InGaZnO4 in the amorphous phase, O atom (bonded to 1 In, 1 Ga and 2 Zn; 3.21 Å from the defect) at an O vacancy holding one H (charge -1; as H on metal; the missing O was bonded to 1 In and 2 Ga; nearest metals Ga at 1.5 Å, Zn at 1.6 Å, Zn at 2.3 Å, Ga at 2.5 Å and Ga at 3.0 Å); r2SCAN meta-GGA (remark: not checked against measurements; a learned potential made the glass; metals trap two of the electrons, and in HSE06 such forms are almost never as stable as charge +1; without the cell's charged background, about 0.2 eV higher per unit of positive charge; with the core hole its sign may differ); initial-state O 1s binding-energy shift (relative to its element's mean in the defect-free film): 0.03 eV; initial-state O 1s binding-energy shift (relative to the same atom without the defect): -0.14 eV